Crystal	Symmetry	Case	Method	Remark	Largest displacement of a host atom [angstrom]
ordered TaSe1.5Te0.5	P-6m2	neutral interstitial oxygen, 36-atom cell	r2SCAN+D3(BJ)	doubtful: the cells may differ in a second way, such as a distortion that only some of them made, so their differences needn't come from the stated change	1.556
Zr2Ti5NiSi8	Pm	neutral interstitial oxygen, 32-atom cell	r2SCAN	-	0.199
Sr2CdTeO6	C2/m	neutral Li interstitial, 30-atom cell	r2SCAN	-	0.454
Au5In8Sb2	Cm	neutral vacant indium site (site 4 of 8), 45-atom cell	r2SCAN	-	0.184
Ca3Au4Zn2In2	P-3m1	neutral gold interstitial, 33-atom cell	PBEsol	-	0.089
Zr6AlTe2	P31m	neutral tellurium interstitial, 27-atom cell	r2SCAN	-	1.518
TaMoSSe3	P3m1	neutral tantalum interstitial, 48-atom cell	r2SCAN+D3(BJ)	-	0.160
ordered LaZn2In0.5Ga1.5	P-4m2	neutral interstitial nitrogen, 30-atom cell	r2SCAN	-	0.310
Ca2ScAg3	P4/mmm	neutral scandium interstitial, 24-atom cell	r2SCAN	-	1.258
Cs2HfBrI5	I4mm	neutral Hf interstitial, 36-atom cell	PBEsol	-	0.749
CaLa6Te8	I4/mmm	neutral calcium interstitial, 30-atom cell	r2SCAN	-	0.051
NaFeAlH6	P312	neutral interstitial oxygen, 72-atom cell	r2SCAN	-	0.714
Sc3ZnAl3Ge2	P31m	neutral scandium interstitial, 27-atom cell	r2SCAN	-	2.906
ordered Cd0.75Zn0.25Te	Pmc21	neutral interstitial copper, 32-atom cell	r2SCAN	-	0.096
V6IrAl	Pm-3	neutral H interstitial, 32-atom cell	r2SCAN	-	0.077
monazite-type calcium selenate	-	neutral interstitial lithium, 24-atom cell	PBEsol	-	0.580
Hg2Zn5Se2Te5	P1	neutral mercury interstitial, 28-atom cell	r2SCAN	doubtful: the result may have an error that comes from the set-up or the analysis	2.634
Cu14ZnIn	P4/mmm	neutral H interstitial, 32-atom cell	r2SCAN	-	0.057
HfZrCSb	P-3m1	neutral carbon interstitial, 32-atom cell	r2SCAN	-	0.650
ordered ZnS0.25Se0.5Te0.25	Amm2	neutral zinc interstitial, 32-atom cell	HSE06	-	0.898
Sn2Si9C	P3m1	neutral silicon interstitial, 36-atom cell	r2SCAN	-	1.495
SnSi4C2Ge3	Cm	neutral C-on-Si antisite (next to 1 C), 30-atom cell	r2SCAN	-	0.788
Sr3Rh2Cu	R-3c	neutral vacant copper site, 24-atom cell	r2SCAN	-	0.053
RbTl3I4	Cmmm	neutral O interstitial, 32-atom cell	PBEsol	-	0.919
Pb2AlTaO6	Fm-3m	neutral oxygen interstitial, 30-atom cell	HSE06	-	0.451
ordered LaZn2Sn0.5Ge1.5	P-4m2	neutral interstitial boron, 30-atom cell	r2SCAN	-	0.926
NaBaGaF6	P312	neutral gallium interstitial, 27-atom cell	HSE06	-	1.671
Mg2Cd4S5Se	Cm	neutral magnesium interstitial, 36-atom cell	r2SCAN	-	2.689
CaLaAuGe	F-43m	neutral Ge interstitial, 32-atom cell	r2SCAN	-	0.970
Zr2Fe3Ni	P63/mmc	neutral vacant nickel site, 36-atom cell	PBEsol	doubtful	0.009
Ta3WMo8	P1	neutral vacant tantalum site (site 1 of 3), 24-atom cell	r2SCAN	-	0.097
Ag2CuAlSe4	I-4	neutral O interstitial, 32-atom cell	r2SCAN	-	0.719